Calculated properties

## ullmannite-type NiSbSe, (001) slab, slab thickness = 12.1 Å
r²SCAN results
density of states within about 0.2 eV of the Fermi energy: 0.420 states/eV per atom

## MoAl12 (Im-3), (001) surface, 11.4 Å film
LDA results
density of states within about 0.2 eV of the Fermi energy: 0.414 states/eV per atom

## VAu4 (I4/m), (110) surface, 13.6 Å film
LDA results
density of states within about 0.2 eV of the Fermi energy: 1.024 states/eV per atom
spin polarization near the Fermi level: 55.63 %
largest on-site spin moment: 1.816 μB

## rhombohedral NiVF (#160)
PBE results
density of states within about 0.2 eV of the Fermi energy: 0.985 states/eV per atom
mean Fermi speed: 2.550 10⁵ m/s
isotropic shear modulus μ (Hill approximation): 26.05 GPa
E_Hill: 70.66 GPa
stiffness matrix element C11: 173.9 GPa
stiffness matrix element C12: 138.6 GPa

## monoclinic MoVH (#8), (010) slab, slab thickness = 6.3 Å
AM05 results
density of states within about 0.2 eV of the Fermi energy: 0.689 states/eV per atom

## tetragonal Si3C2Ge (#119)
PBE results
density of states within about 0.2 eV of the Fermi energy: 0.186 states/eV per atom

## D019 Rh3Mo, (0001) slab, slab thickness = 4.4 Å
PBE results
density of states within about 0.2 eV of the Fermi energy: 1.390 states/eV per atom

## FeB-type titanium monosilicide, (001) slab, slab thickness = 7.4 Å
rev-vdW-DF2 results
density of states within about 0.2 eV of the Fermi energy: 1.038 states/eV per atom